DFT results

| formula | symmetry | system | method | formation enthalpy [eV] |
|---|---|---|---|---|
| In$_{5}$AlPSb$_{5}$ | #1 | neutral aluminum-on-indium antisite (site 1 of 5), 36-atom cell, from the pure elements | PBEsol | -0.2 |